clean (111) surface of rhodium, Cl atom (bonded to Ta, and to Rh of the surface; one of 2 alike) of intact adsorbed TaCl5, 1.01 nm⁻² coverage
functional: r2SCAN ΔSCF on r2SCAN+rVV10 geometries
remark: its lab check passed, but had no case like this
binding energy Eb of the chlorine 2p3/2 level with respect to the Fermi energy after calibration to one experimental line: 198.79 eV

Si-N cleavage by F⁻(aq) + NH₄⁺(aq) in Si(OH)₃-NHSiH₃ (SiN cluster model), associative reaction path, 1 M etchant as a preformed complex, 3 added explicit waters
functional: ωB97M-V/C-PCM//B3LYP-D4
remark: this method missed its lab check; in ωB97M-V/SMD it lies below a neighboring minimum, so is no barrier from that side
Gibbs energy ΔG at 25 °C of transition state 3 (silicon–nitrogen bond cleavage accompanied by hydrogen transfer) referenced to infinitely separated reactants: 7.4 kJ mol⁻¹

gas-phase reaction SiH2I2 → SiH2I + I
functional: a collision-limit estimate on ωB97M-V//PBE0-D3(BJ)
remark: not checked against measurements
log₁₀ of the upper-bound high-pressure-limit rate coefficient in s⁻¹ at 200 °C: -15.4
log₁₀ of the upper-bound high-pressure-limit rate coefficient in s⁻¹ at 300 °C: -9.7
log₁₀ of the upper-bound high-pressure-limit rate coefficient in s⁻¹ at 400 °C: -5.8

the gas-phase dissociation Ge(OH)(dmamp)⁺ → Ge(dmamp) + OH⁺, dmamp: 1-dimethylamino-2-methyl-2-propoxo
functional: ωB97M-V//ωB97X-D3(BJ)
remark: not checked against measurements
dissociation energy at 0 K: 9.87 eV

a-In–Ga–Zn–O with cation ratio In:Ga:Zn = 1:1:2, O atom (bonded to 2 In and 2 Zn at 2.12 to 2.17 Å), melt-quench model no. 2, without defects
functional: DFT-r2SCAN
remark: such values missed their lab check; a learned potential made the glass
C_Q(¹⁷O): 3.80 MHz
EFG asymmetry parameter η: 0.41

hexagonal La2O3 (space group P-3m1), Y on La's site, net spin 1 μB at charge +1 and 0 μB at charge 0
functional: DD-r2SCAN
remark: such values missed their lab check
vertical emission energy for radiative capture of an electron by the defect in charge state +1: 3.97 eV

an isolated pair of neutral N and Ir atoms, lowest electronic state found, classical scattering by the repulsive part of the potential, by centre-of-mass energy
functional: scalar-relativistic r2SCAN
remark: not checked against measurements
cross section for momentum transfer at an energy of 100 eV: 2.61 Å²
cross section for momentum transfer at an energy of 300 eV: 1.67 Å²
cross section for momentum transfer at an energy of 1000 eV: 0.882 Å²
cross section for momentum transfer at an energy of 3000 eV: 0.422 Å²

amorphous InGaZnO₄ with a low mass density of 4.75 g cm⁻³, O atom (bonded to 1 In, 1 Ga and 1 Zn; to 2 In, 1 Ga and 1 Zn without the defect; 3.40 Å from the defect) at an O vacancy (charge +2; the missing O was bonded to 3 In; nearest metals In at 2.4 Å, In at 2.6 Å, In at 2.9 Å, Zn at 3.1 Å and In at 4.0 Å)
functional: DFT-r2SCAN
remark: such values missed their lab check; a learned potential made the glass
C_Q(¹⁷O): -3.57 MHz
EFG asymmetry parameter η: 0.81